Q: What does rev-vdW-DF2 give for the band of the Si-H stretch of SiH bonded to two Cl and Si (one mode per cell) at the reacting site after the step SiH2Cl2(g) → SiHCl2* + H* (at the two atoms of one dimer (bare Si and bare Si)) on silicon (001) (clean, 2x1 reconstruction) (2.4 nm² per periodic cell) (remark: the product may have lower forms)?
A: The harmonic frequency is 2125 cm-1.

Q: What does rev-vdW-DF2 give for the band of the rock of CH3 bonded to C (mixed with the C-C stretch of CH3 bonded to C; the 3rd highest in wavenumber of 4 such; 6 modes per cell) at the reacting site after the step O-H* + Mo(NtBu)2(NMe2)2 → O-Mo(NtBu)2(NMe2)* + HNMe2 on hydroxylated (101) face of α-cristobalite SiO2 with 4.9 OH nm⁻² present as single silanols (1.6 nm² per periodic cell) (remark: such values missed their lab check in r2SCAN+rVV10; the product may have lower forms)?
A: The intensity-weighted ⟨ν̃_harm⟩ is 906 cm-1.

Task: estimate the DFT (r2SCAN) result for N on S's site next to Nb on Mo's site in 2H-MoS2 (P63/mmc) (2H polytype, at the measured lattice, charge 0, Cs symmetry, local vibrational mode: the 2nd highest of 4).
Answer: harmonic vibrational frequency 584 cm-1 and harmonic vibrational frequency with the defect's ¹⁴N replaced by ¹⁵N 566 cm-1

Q: What does RPBE at r²SCAN's lattice give for C replacing O in α-alumina (charge -2, C1 symmetry, local vibrational mode: the 2nd highest of 2) (remark: its lab check passed, but had no case like this; may lie within the host's longitudinal optical band)?
A: The harmonic vibrational frequency is 904 cm-1.

Q: What does r²SCAN+rVV10 give for the band of the bend of OH bonded to Si (2 modes per cell) at the reacting site after the step O-H* + SiMe3(NMe2) → O-SiMe3* + HNMe2 on OH-terminated 4H-SiC(0001) (one OH per surface Si atom) (1.0 nm² per periodic cell) (remark: an idealized termination; the product may have lower forms)?
A: The intensity-weighted ⟨ν̃_harm⟩ is 949 cm-1.

Task: estimate the PBEsol at r²SCAN's lattice result for interstitial H in bixbyite indium oxide (charge +1, C1 symmetry, local vibrational mode: the highest of 4, mainly a stretch of O-H) (remark: rough, as the stretch pulls hard on its neighbours).
Answer: harmonic vibrational frequency 3012 cm-1

Task: estimate the HSE06 at r²SCAN's lattice result for Sn replacing Hf paired with interstitial H in monoclinic hafnium oxide (P2_1/c) (charge +1, C1 symmetry, local vibrational mode: the 2nd highest of 2, a bend or wag of H across its bond to O).
Answer: harmonic vibrational frequency 1013 cm-1

Task: estimate the DFT (r2SCAN) result for Y on Hf's site next to interstitial H in HfZrO4 (Pc) (polar orthorhombic phase, Hf and Zr in alternate (001) planes, charge 0, C1 symmetry, local vibrational mode: the highest of 2, mainly a stretch of O-H).
Answer: harmonic vibrational frequency 3587 cm-1, harmonic vibrational frequency of the deuterated defect (H → D) 2608 cm-1 and ¹⁸O-labelled mode wavenumber in the harmonic approximation (label replacing one ¹⁶O at 0.97 Å from the H of the defect) 3576 cm-1

Task: estimate the PBEsol at r²SCAN's lattice result for a Si vacancy defect paired with interstitial H in zinc-blende Si0.5Ge0.5 (an ordered alloy, charge -1, C3v symmetry, local vibrational mode: the 2nd highest of 2, a bend or wag of H across its bond to Ge, 2-fold degenerate) (remark: the ground state's spin is unsure; another spin is lower in r2SCAN).
Answer: harmonic vibrational frequency (64-site supercell, single k-point) 486 cm-1

Task: estimate the rev-vdW-DF2 result for the band of the skeletal bend at Zr bonded to seven O (mixed with the skeletal bend at Mo bonded to Cl and four O; 3 modes per cell) at the reacting site after the step O-H* + MoO2Cl2 → O-MoO2Cl* + HCl on hydroxylated (-111) face of monoclinic-phase ZrO2 with bridge-bonded OH at an areal density of 4.5 nm⁻² (1.3 nm² per periodic cell) (remark: such values missed their lab check in r2SCAN+rVV10; the product may have lower forms; less sure, as it couples to atoms that were held).
Answer: intensity-weighted ⟨ν̃_harm⟩ 488 cm-1

Task: estimate the DFT (PBEsol) result for the band of the C-C stretch of CH bonded to two C and Hf (the higher in wavenumber of 2 such; 2 modes per cell) at the reacting site after the step N-H* + HfCp(NMe2)3 → N-Hf(C5H5)(NMe2)2* + HNMe2 on β-Si3N4(0001) with surface densities of 6.0 nm⁻² for NH2 and 6.0 nm⁻² for NH (1.5 nm² per periodic cell) (remark: such values missed their lab check in r2SCAN+rVV10; the product may have lower forms).
Answer: intensity-weighted ⟨ν̃_harm⟩ 1377 cm-1

Task: estimate the DFT (r2SCAN) result for Ca replacing Ga paired with interstitial H in wurtzite gallium nitride (charge 0, Cs symmetry, local vibrational mode: the 4th highest of 4, mostly of atoms other than the defect's H, in a phonon gap) (remark: its lab check passed, but had no case like this).
Answer: harmonic vibrational frequency 510 cm-1, harmonic vibrational frequency of the deuterated defect (H → D) 499 cm-1 and harmonic wavenumber after ¹⁴N → ¹⁵N isotope substitution at an N site 1.02 Å from the defect H atom 499 cm-1

Q: What does PBEsol at r²SCAN's lattice give for Sc replacing Al paired with interstitial H in w-aluminum nitride (charge +1, Cs symmetry, local vibrational mode: the 3rd highest of 3, a bend or wag of H across its bond to N)?
A: The harmonic vibrational frequency is 949 cm-1.

Q: What does r²SCAN+rVV10 give for the band of the O-H stretch of OH bonded to Ga and In (2 modes per cell) on amorphous InGaZnO4 with a surface OH density of 6.9 nm⁻² (1.2 nm² per periodic cell) (remark: such values missed their lab check in r2SCAN+rVV10; one small patch, and a learned potential made the glass)?
A: The intensity-weighted ⟨ν̃_harm⟩ is 3786 cm-1, the anharmonicity-corrected wavenumber (Morse model) is 3600 cm-1 and the harmonic frequency with H replaced by D is 2757 cm-1.

Task: estimate the ωB97X-D3(BJ) result for gaseous POF2⁺ (singlet, cation of: difluorooxophosphorus).
Answer: ω_1 (harmonic, 6 modes in ascending order) 389 cm-1, ω_2 (harmonic, 6 modes in ascending order) 395 cm-1, ω_3 (harmonic, 6 modes in ascending order) 409 cm-1, ω_4 (harmonic, 6 modes in ascending order) 958 cm-1, ω_5 (harmonic, 6 modes in ascending order) 1153 cm-1 and ω_6 (harmonic, 6 modes in ascending order) 1523 cm-1

Task: estimate the RPBE at r²SCAN's lattice result for Si replacing Ga paired with interstitial H in CuAu-I ordered In0.5Ga0.5As (P-4m2) (In and Ga in alternate (001) planes (the real alloy is mostly random), charge 0, Cs symmetry, local vibrational mode: the 3rd highest of 5, a bend or wag of H across its bond to Si).
Answer: harmonic vibrational frequency (64-site supercell, single k-point) 787 cm-1